{"formula": "gaseous EtCHO", "case": "name: propanal", "xc": "binary-encounter-Bethe (BEB) theory on Hartree-Fock orbitals with an ωB97M-V threshold", "maximum total electron-impact ionization cross section [Å²]": 8.63}
{"formula": "gaseous RuCl2Br", "case": "name: bromodichlororuthenium", "xc": "binary-encounter-Bethe (BEB) theory on Hartree-Fock orbitals with an ωB97M-V threshold", "remark": "not checked against measurements; Hartree-Fock's electronic state may differ from DFT's", "maximum total electron-impact ionization cross section [Å²]": 13.8, "electron energy at which the ionization cross section peaks [eV]": 72}
{"formula": "gaseous Zn(CH2SiMe3)Cl", "case": "name: chloro(trimethylsilylmethyl)zinc", "xc": "binary-encounter-Bethe (BEB) theory on Hartree-Fock orbitals with an ωB97M-V threshold", "remark": "not checked against measurements", "maximum total electron-impact ionization cross section [Å²]": 20.0, "electron energy at which the ionization cross section peaks [eV]": 73}
{"formula": "gaseous Fe(CO)3(PH3)", "case": "name: tricarbonyl(phosphine)iron", "xc": "binary-encounter-Bethe (BEB) theory on Hartree-Fock orbitals with an ωB97M-V threshold", "remark": "not checked against measurements; Hartree-Fock's electronic state may differ from DFT's; a ground state's spin is unsure", "maximum total electron-impact ionization cross section [Å²]": 14.8, "electron energy at which the ionization cross section peaks [eV]": 93}
{"formula": "gaseous ScCp3", "case": "name: tris(cyclopentadienyl)scandium", "xc": "binary-encounter-Bethe (BEB) theory on Hartree-Fock orbitals with an ωB97M-V threshold", "remark": "not checked against measurements; Hartree-Fock's electronic state may differ from DFT's", "maximum total electron-impact ionization cross section [Å²]": 36.1, "electron energy at which the ionization cross section peaks [eV]": 72}
{"formula": "gaseous TaCl2Br2", "case": "name: dibromodichlorotantalum", "xc": "binary-encounter-Bethe (BEB) theory on Hartree-Fock orbitals with an ωB97M-V threshold", "remark": "not checked against measurements; Hartree-Fock's electronic state may differ from DFT's", "maximum total electron-impact ionization cross section [Å²]": 17.3, "electron energy at which the ionization cross section peaks [eV]": 68}
{"formula": "gaseous SbCl2", "case": "name: antimony dichloride", "xc": "binary-encounter-Bethe (BEB) theory on Hartree-Fock orbitals with an ωB97M-V threshold", "remark": "not checked against measurements", "maximum total electron-impact ionization cross section [Å²]": 10.6, "electron energy at which the ionization cross section peaks [eV]": 63}
{"formula": "gaseous WF5Cl", "case": "name: chloropentafluorotungsten", "xc": "binary-encounter-Bethe (BEB) theory on Hartree-Fock orbitals with an ωB97M-V threshold", "remark": "not checked against measurements; Hartree-Fock's electronic state may differ from DFT's", "maximum total electron-impact ionization cross section [Å²]": 10.3, "electron energy at which the ionization cross section peaks [eV]": 111}
{"formula": "gaseous SbFBr", "case": "name: bromofluoroantimony", "xc": "binary-encounter-Bethe (BEB) theory on Hartree-Fock orbitals with an ωB97M-V threshold", "remark": "not checked against measurements", "maximum total electron-impact ionization cross section [Å²]": 8.77, "electron energy at which the ionization cross section peaks [eV]": 66}
{"formula": "gaseous SbEtCl2", "case": "name: dichloro(ethyl)antimony", "xc": "binary-encounter-Bethe (BEB) theory on Hartree-Fock orbitals with an ωB97M-V threshold", "remark": "not checked against measurements", "maximum total electron-impact ionization cross section [Å²]": 15.7, "electron energy at which the ionization cross section peaks [eV]": 68}
{"formula": "gaseous ZrCl3(dmp)", "case": "name: trichloro(3-dimethylaminopropyl)zirconium", "xc": "binary-encounter-Bethe (BEB) theory on Hartree-Fock orbitals with an ωB97M-V threshold", "remark": "not checked against measurements; Hartree-Fock's electronic state may differ from DFT's", "maximum total electron-impact ionization cross section [Å²]": 27.4, "electron energy at which the ionization cross section peaks [eV]": 75}
{"formula": "gaseous InH2(NiPr2)", "case": "name: (diisopropylamido)dihydridoindium", "xc": "binary-encounter-Bethe (BEB) theory on Hartree-Fock orbitals with an ωB97M-V threshold", "remark": "not checked against measurements", "maximum total electron-impact ionization cross section [Å²]": 23.0, "electron energy at which the ionization cross section peaks [eV]": 76}
{"formula": "gaseous CuCp(SMe2)", "case": "name: (cyclopentadienyl)(dimethyl sulfide)copper", "xc": "binary-encounter-Bethe (BEB) theory on Hartree-Fock orbitals with an ωB97M-V threshold", "remark": "not checked against measurements; its ionization threshold is unsure; Hartree-Fock's electronic state may differ from DFT's", "maximum total electron-impact ionization cross section [Å²]": 22.4, "electron energy at which the ionization cross section peaks [eV]": 82}
{"formula": "gaseous GeF3", "case": "name: trifluorogermyl radical", "xc": "binary-encounter-Bethe (BEB) theory on Hartree-Fock orbitals with an ωB97M-V threshold", "maximum total electron-impact ionization cross section [Å²]": 5.25}
{"formula": "gaseous GaMe(AsH3)", "case": "name: (arsine)(methyl)gallium", "xc": "binary-encounter-Bethe (BEB) theory on Hartree-Fock orbitals with an ωB97M-V threshold", "remark": "not checked against measurements", "maximum total electron-impact ionization cross section [Å²]": 12.0, "electron energy at which the ionization cross section peaks [eV]": 62}
{"formula": "gaseous InH2(NHtBu)", "case": "name: (tert-butylamido)dihydridoindium", "xc": "binary-encounter-Bethe (BEB) theory on Hartree-Fock orbitals with an ωB97M-V threshold", "remark": "not checked against measurements", "maximum total electron-impact ionization cross section [Å²]": 17.8, "electron energy at which the ionization cross section peaks [eV]": 76}
{"formula": "gaseous LaOCl", "case": "name: chlorooxolanthanum", "xc": "binary-encounter-Bethe (BEB) theory on Hartree-Fock orbitals with an ωB97M-V threshold", "remark": "not checked against measurements; Hartree-Fock's electronic state may differ from DFT's", "maximum total electron-impact ionization cross section [Å²]": 10.7, "electron energy at which the ionization cross section peaks [eV]": 72}
{"formula": "gaseous AlPhCl2", "case": "name: dichloro(phenyl)aluminium", "xc": "binary-encounter-Bethe (BEB) theory on Hartree-Fock orbitals with an ωB97M-V threshold", "remark": "not checked against measurements", "maximum total electron-impact ionization cross section [Å²]": 20.6, "electron energy at which the ionization cross section peaks [eV]": 72}
{"formula": "gaseous SbHF2", "case": "name: difluorohydridoantimony", "xc": "binary-encounter-Bethe (BEB) theory on Hartree-Fock orbitals with an ωB97M-V threshold", "remark": "not checked against measurements", "maximum total electron-impact ionization cross section [Å²]": 5.77, "electron energy at which the ionization cross section peaks [eV]": 90}
{"formula": "gaseous MoMe(CO)2", "case": "name: dicarbonyl(methyl)molybdenum", "xc": "binary-encounter-Bethe (BEB) theory on Hartree-Fock orbitals with an ωB97M-V threshold", "remark": "not checked against measurements; Hartree-Fock's electronic state may differ from DFT's", "maximum total electron-impact ionization cross section [Å²]": 14.4, "electron energy at which the ionization cross section peaks [eV]": 78}
{"formula": "gaseous AlH2(PH3)", "case": "name: dihydrido(phosphine)aluminium", "xc": "binary-encounter-Bethe (BEB) theory on Hartree-Fock orbitals with an ωB97M-V threshold", "remark": "not checked against measurements", "maximum total electron-impact ionization cross section [Å²]": 9.52, "electron energy at which the ionization cross section peaks [eV]": 53}
{"formula": "gaseous CuMe", "case": "name: methylcopper", "xc": "binary-encounter-Bethe (BEB) theory on Hartree-Fock orbitals with an ωB97M-V threshold", "remark": "not checked against measurements; Hartree-Fock's electronic state may differ from DFT's", "maximum total electron-impact ionization cross section [Å²]": 6.10, "electron energy at which the ionization cross section peaks [eV]": 100}
{"formula": "gaseous ZnMe(CH2SiMe3)", "case": "name: methyl(trimethylsilylmethyl)zinc", "xc": "binary-encounter-Bethe (BEB) theory on Hartree-Fock orbitals with an ωB97M-V threshold", "remark": "not checked against measurements", "maximum total electron-impact ionization cross section [Å²]": 20.5, "electron energy at which the ionization cross section peaks [eV]": 72}
{"formula": "gaseous BMe2(NEtMe)", "case": "name: (ethylmethylamino)dimethylborane", "xc": "binary-encounter-Bethe (BEB) theory on Hartree-Fock orbitals with an ωB97M-V threshold", "remark": "not checked against measurements", "maximum total electron-impact ionization cross section [Å²]": 17.9, "electron energy at which the ionization cross section peaks [eV]": 76}